Q: What does r2SCAN+rVV10 shifted to the HSE06 gap give for Li3InBr6 (C2/c, #15)?
A: The RI at 589 nm (5° from the c axis) is 1.95, the refractive index at 589 nm nearly normal to the bc plane is 1.96 and the refractive index for 589 nm light polarised parallel to the b-axis is 1.97.

Q: What does r2SCAN+rVV10 shifted to the HSE06 gap give for Ba2S3 (I4_1md, #109)?
A: The refractive index perpendicular to the c axis at 589 nm is 2.33 and the index of refraction for c-polarized light (589 nm) is 2.24.

Task: estimate the r2SCAN shifted to the HSE06 gap result for Rb2LiMnH6 (P-3m1, #164).
Answer: refractive index perpendicular to the c axis at 589 nm 1.68 and index of refraction for c-polarized light (589 nm) 1.71

Q: What does r2SCAN+U shifted to the HSE06 gap give for KTl2UBr6 (R3, #146)?
A: The refractive index perpendicular to the c axis at 589 nm is 1.92 and the index of refraction for c-polarized light (589 nm) is 1.89.

Q: What does r2SCAN+rVV10 shifted to the HSE06 gap give for C7H3N2NaO6 (P3121)?
A: The refractive index perpendicular to the c axis at 589 nm is 1.81 and the index of refraction for c-polarized light (589 nm) is 1.88.

Q: What does r2SCAN+rVV10 shifted to the HSE06 gap give for KTl3Br4 (Cmmm, #65)?
A: The refractive index n along [100] at λ = 589 nm is 2.16, the refractive index for 589 nm light polarised parallel to the b-axis is 2.16 and the index of refraction for c-polarized light (589 nm) is 2.15.

Q: What does r2SCAN+rVV10 shifted to the HSE06 gap give for KLi2NbSe4 (I-42m, #121)?
A: The refractive index perpendicular to the c axis at 589 nm is 2.68 and the index of refraction for c-polarized light (589 nm) is 2.75.

Q: What does r2SCAN+rVV10 shifted to the HSE06 gap give for Ba2MgAl2Sb4 (C2/m, #12)?
A: The RI at 589 nm (42° from the c axis) is 3.89, the refractive index for 589 nm light polarised parallel to the b-axis is 3.84 and the refractive index at 589 nm in a direction 22° from the a axis is 4.18.

Q: What does r2SCAN+U shifted to the HSE06 gap give for LaCe(AsO4)2 (I-4m2, #119)?
A: The refractive index perpendicular to the c axis at 589 nm is 1.77 and the index of refraction for c-polarized light (589 nm) is 1.85.

Task: estimate the r2SCAN shifted to the HSE06 gap result for PON (Cc).
Answer: index of refraction for c-polarized light (589 nm) 1.66, refractive index for 589 nm light polarised parallel to the b-axis 1.73 and refractive index at 589 nm normal to the bc plane 1.82

Q: What does r2SCAN+rVV10 shifted to the HSE06 gap give for C16H18N2Zn (P-1, #2)?
A: The refractive index at 589 nm in a direction 38° from the a axis is 1.65, the n (λ = 589 nm, E at 29° to b) is 2.02 and the RI at 589 nm (13° from the c axis) is 2.06.

Q: What does r2SCAN+rVV10 shifted to the HSE06 gap give for Fr2NaBi (P6_3/mmc, #194)?
A: The refractive index perpendicular to the c axis at 589 nm is 2.40 and the index of refraction for c-polarized light (589 nm) is 2.83.

Task: estimate the r2SCAN shifted to the HSE06 gap result for BaGeF6 (R-3m, #166).
Answer: refractive index perpendicular to the c axis at 589 nm 1.49 and index of refraction for c-polarized light (589 nm) 1.48

Task: estimate the r2SCAN+rVV10 shifted to the HSE06 gap result for C15H13BrO3S (P21).
Answer: RI at 589 nm (33° from the c axis) 1.93, refractive index for 589 nm light polarised parallel to the b-axis 2.02 and refractive index at 589 nm in a direction 37° from the a axis 2.47

Q: What does r2SCAN shifted to the HSE06 gap + SOC give for YBiO2Br2 (P4mm, #99)?
A: The refractive index perpendicular to the c axis at 589 nm is 2.44 and the index of refraction for c-polarized light (589 nm) is 2.27.

Q: What does r2SCAN+rVV10 shifted to the HSE06 gap give for C2H4CuN8O2 (P-1)?
A: The refractive index at 589 nm in a direction 45° from the a axis is 1.53, the n (λ = 589 nm, E at 43° to b) is 1.80 and the RI at 589 nm (38° from the c axis) is 1.88.

Q: What does r2SCAN+rVV10 shifted to the HSE06 gap give for KMnAs (P4/nmm)?
A: The refractive index perpendicular to the c axis at 589 nm is 3.41 and the index of refraction for c-polarized light (589 nm) is 2.96.

Task: estimate the r2SCAN+U shifted to the HSE06 gap result for Tl2MoF5 (C2/c, #15).
Answer: refractive index approximately perpendicular to (001) at a wavelength of 589 nm 1.88, refractive index at 589 nm in a direction 8° from the a axis 1.90 and refractive index for 589 nm light polarised parallel to the b-axis 1.93

Q: What does r2SCAN+rVV10 shifted to the HSE06 gap give for Cs5(AsO4)F2 (Amm2, #38)?
A: The refractive index n along [100] at λ = 589 nm is 1.65, the refractive index for 589 nm light polarised parallel to the b-axis is 1.65 and the index of refraction for c-polarized light (589 nm) is 1.64.

Q: What does r2SCAN+rVV10 shifted to the HSE06 gap give for Rb2LiSrCl5 (Cmc2_1, #36)?
A: The refractive index n along [100] at λ = 589 nm is 1.63, the refractive index for 589 nm light polarised parallel to the b-axis is 1.63 and the index of refraction for c-polarized light (589 nm) is 1.62.

Task: estimate the r2SCAN shifted to the HSE06 gap result for BaLa2Sc2O7 (P4_2/mnm, #136).
Answer: refractive index perpendicular to the c axis at 589 nm 2.06 and index of refraction for c-polarized light (589 nm) 2.07

Q: What does r2SCAN+U shifted to the HSE06 gap give for CaFeP2O7 (P-1, #2)?
A: The RI at 589 nm (34° from the c axis) is 1.67, the refractive index at 589 nm in a direction 53° from the a axis is 1.69 and the n (λ = 589 nm, E at 28° to b) is 1.71.

Q: What does r2SCAN shifted to the HSE06 gap + SOC give for Ca5PbBr12 (C2/m)?
A: The refractive index n for 589 nm light polarised normal to (001) is 1.88, the refractive index for 589 nm light polarised parallel to the b-axis is 1.93 and the refractive index n along [100] at λ = 589 nm is 1.93.

Q: What does r2SCAN+rVV10 shifted to the HSE06 gap give for InPS4 (P-42c, #112)?
A: The refractive index perpendicular to the c axis at 589 nm is 2.33 and the index of refraction for c-polarized light (589 nm) is 2.19.
As measured, InPS4 (I-4) has a refractive index of 2.3784 (at 577 nm, in the basal plane) and a refractive index of 2.4518 (at 577 nm, along c).

Task: estimate the r2SCAN+U shifted to the HSE06 gap result for Tl2UPuBr8 (P2/m, #10).
Answer: refractive index for 589 nm light polarised parallel to the b-axis 1.69, refractive index at 589 nm in a direction 37° from the a axis 1.82 and RI at 589 nm (38° from the c axis) 1.93

Task: estimate the r2SCAN+rVV10 shifted to the HSE06 gap result for C7H8O3S (P2_12_12_1, #19).
Answer: refractive index n along [100] at λ = 589 nm 1.73, refractive index for 589 nm light polarised parallel to the b-axis 1.92 and index of refraction for c-polarized light (589 nm) 1.78

Q: What does r2SCAN shifted to the HSE06 gap give for EuBi(PO4)2 (I-4m2, #119)?
A: The refractive index perpendicular to the c axis at 589 nm is 1.85 and the index of refraction for c-polarized light (589 nm) is 1.97.

Task: estimate the r2SCAN shifted to the HSE06 gap result for ErSeF (Pnma, #62).
Answer: refractive index n along [100] at λ = 589 nm 2.44, refractive index for 589 nm light polarised parallel to the b-axis 2.28 and index of refraction for c-polarized light (589 nm) 2.33

Q: What does r2SCAN shifted to the HSE06 gap give for MgTi2O5 (Cmcm, #63)?
A: The refractive index n along [100] at λ = 589 nm is 1.88, the refractive index for 589 nm light polarised parallel to the b-axis is 2.03 and the index of refraction for c-polarized light (589 nm) is 1.86.
In experiments on it, the refractive index is 2.11 (at 589 nm, least principal value) and the refractive index is 2.19 (at 589 nm, middle principal value).

Task: estimate the r2SCAN shifted to the HSE06 gap result for Ca2AsPO7 (Cm).
Answer: RI at 589 nm (23° from the c axis) 1.64, refractive index at 589 nm in a direction 34° from the a axis 1.67 and refractive index for 589 nm light polarised parallel to the b-axis 1.67

Q: What does r2SCAN+rVV10 shifted to the HSE06 gap give for Mg2TeSe (P3m1)?
A: The refractive index perpendicular to the c axis at 589 nm is 2.30 and the index of refraction for c-polarized light (589 nm) is 2.34.

Task: estimate the r2SCAN+rVV10 shifted to the HSE06 gap result for Li2PbThCl8 (P-1).
Answer: n (λ = 589 nm, E at 32° to b) 1.78, refractive index at 589 nm in a direction 43° from the a axis 1.86 and RI at 589 nm (24° from the c axis) 1.87